First-principles data

threefold F beside Ti in polar HfO2 at Δμ(O) = −4.5 eV was studied in VASP (PBEsol, Makov-Payne), where its trap depth E$_{t}$ for the first electron equals 1.49 eV, its E$_{rel}$ (first electron) equals 0.804 eV and its binding energy E$_{bind}$ equals 0.0773 eV.